DFT results

formula, method, shortest nearest-neighbour distance across the interface [Å], interfacial dipole energy [eV]
PdGa(110)/GaP(110) junction, r2SCAN+rVV10, 2.31, -0.418
"Al(110)/monoclinic HfZrO4(001) [ferroelectric hafnia (100)] junction, lattice match 4", r2SCAN+rVV10, 1.80, 0.616